Simulation summary

GGA-PBEsol predicts that Ca2YRuO6 (space group C2/m) (remark: not the ground state) has a formation energy of -2.54 eV per atom. GGA-PBEsol gives Cs2AuRhF6 (space group Fm-3m) a formation energy of -1.79 eV per atom.